gas-phase reaction MoO2Br2 + SiH(OSiH3)3 → MoH(O)(OSi(OSiH3)3)Br2, second reactant: a molecular model of a hydride; surface modeled: silica | PBE0-D3(BJ)//ωB97X-D3(BJ) (remark: not checked against measurements) | ΔH‡(298 K) relative to separated reactants on the singlet surface: 51.8 kJ mol⁻¹
NH2/NH-terminated amorphous Si3N4 (4.3 NH2/nm², 4.3 NH/nm²), reaction [C5H7O2]* + MoO2Br2 → Br* + [C5H7O2]MoO2Br at a full inhibitor layer of acetylacetone (enol) (bound by Hacac + NH2* → C5H7O2* + NH3; 3.4 per nm²), surface cell area 1.16 nm² | rev-vdW-DF2//r2SCAN+rVV10 (remark: not checked against measurements; a higher saddle may lie on the way; its edge-sharing tetrahedra may be unusually reactive; one patch of a glass that a learned potential made; the slab has a lower form) | saddle-point energy relative to the isolated reactants: 2.54 eV | transition-state energy relative to the adsorbed state: 3.36 eV